Calculated properties

r2SCAN meta-GGA run on Cd2Zn3S2Se3(11-20) (R3m, No. 160), 8.0 Å film finished: ionization energy = 6.07 eV
DFT (PBEsol) run on Rb2NiH4(100) (I4/mmm, No. 139), 8.8 Å film finished: ionization energy = 3.32 eV
BEEF-vdW run on HgZn2O3 (Fdd2), (010) surface, 5.1 Å film finished: ionization energy = 6.00 eV
HSE06 hybrid DFT run on MgHg4STe4(100) (I-4m2, No. 119), 6.8 Å film finished: ionization energy = 5.49 eV
HSE12 run on ordered Mg0.2Cd0.8O(001) (I4/m, No. 87), 9.2 Å film finished: ionization energy = 5.72 eV
r2SCAN+D3(BJ) run on InGa3Se3S (Pm), sheet, 1 layer (remark: doubtful) finished: ionization energy = 6.21 eV
HSE12s run on rock-salt lead polonide(001), 16.4 Å film finished: ionization energy = 4.72 eV
r2SCAN+rVV10 run on scheelite-type LuVO4 (I41/a), (101) surface, 9.0 Å film finished: ionization energy = 6.44 eV
HSE06 hybrid DFT run on GaB2As2Sb(100) (Imm2, No. 44), 3.5 Å film finished: ionization energy = 5.37 eV
r2SCAN meta-GGA run on strontium peroxide(100) (Cmcm, No. 63), 7.7 Å film finished: ionization energy = 4.29 eV
DFT (PBEsol) run on CaMg5P4(11-20) (P-3m1, No. 164), 6.3 Å film finished: ionization energy = 4.61 eV
TASK run on MgH2OCl2 (Pnma), (100) surface, 8.8 Å film finished: ionization energy = 7.81 eV
HSE06 hybrid DFT run on Cs2PdS2(010) (Cmc21, No. 36), 12.5 Å film finished: ionization energy = 3.27 eV
HSE06 hybrid DFT run on ScGa2AlO6(001) (C2/c, No. 15), 5.2 Å film finished: ionization energy = 8.08 eV
HISS run on GaSF (R3m, No. 160), two-dimensional crystal, 2 layers (remark: doubtful) finished: ionization energy = 4.58 eV
DFT (PBEsol) run on Cd2HgS2Se (Cmc21), (100) surface, 18.9 Å film finished: ionization energy = 5.67 eV